Computed values

PW6B95-D3(BJ)//ωB97X-D3(BJ) run on CuCl + HCl → CuHCl₂ (gas phase, oxidative addition) (remark: the same calculation in ωB97M-V missed its lab check on transition metals' reaction enthalpies; a species has a lower, rearranged form; a species is a high-lying triplet, not what would really form) finished: reaction enthalpy at 298 K = 171.3 kJ/mol
PBE0-D3(BJ)//ωB97X-D3(BJ) run on the gas-phase oxidative addition MoBr4 + SiH4 → MoH(SiH3)Br4 (remark: the same calculation in ωB97M-V missed its lab check on transition metals' reaction enthalpies; a species has a lower, rearranged form) finished: reaction enthalpy at 298 K = 110.7 kJ/mol
PBE0-D3(BJ) run on gas-phase reaction Co(EtCp)2 + H2O → Co(EtCp)(OH) + EtCpH (remark: not checked against measurements; a ground state's spin is unsure) finished: reaction enthalpy at 298 K = 96.4 kJ/mol, reaction entropy at 298 K and 1 bar = 76 J/(mol K)
ωB97M(2)//PBE0-D3(BJ) run on the gas-phase reaction IrCl(CO)3 → IrCl(CO)2 + CO (remark: not checked against measurements) finished: reaction enthalpy at 298 K = 146.9 kJ/mol
CCSD(T)//PBE0-D3(BJ) run on gas-phase reaction CH3C(CH3)C(CH3)CH3 → CH3C(CH3)CCH3 + CH3 (remark: not checked against measurements) finished: reaction enthalpy at 298 K = 400.4 kJ/mol
CCSD(T)//PBE0-D3(BJ) run on the gas-phase reaction InEt2(hmds) → InHEt(hmds) + C2H4, hmds: bis(trimethylsilyl)amido (remark: not checked against measurements) finished: reaction enthalpy at 298 K = 107.1 kJ/mol
PW6B95-D3(BJ)//ωB97X-D3(BJ) run on the gas-phase reaction Si(CH3)3(N(CH3)2) + SiH3OH → Si(CH3)3(OSiH3) + HN(CH3)2, second reactant: a molecular model of a lone silanol, in its smallest model; surface modeled: silica (remark: not checked against measurements) finished: reaction enthalpy at 298 K = -70.6 kJ/mol
ωB97M-V//PBE0-D3(BJ) in PySCF run on gas-phase reaction BiH2(NHtBu) → BiH2(NH2) + Me2C=CH2 (remark: not checked against measurements) finished: reaction enthalpy at 298 K = 64.3 kJ/mol